Task: estimate the r2SCAN result for orthorhombic rubidium palladium sulfide (Rb2Pd3S4) [Fmmm].
Answer: vibrational free energy at 50 K 31 meV per atom, vibrational free energy at 100 K 26 meV per atom, vibrational free energy at 200 K 3 meV per atom, vibrational free energy at 298 K -29 meV per atom, vibrational free energy at 600 K -172 meV per atom and vibrational free energy at 1000 K -420 meV per atom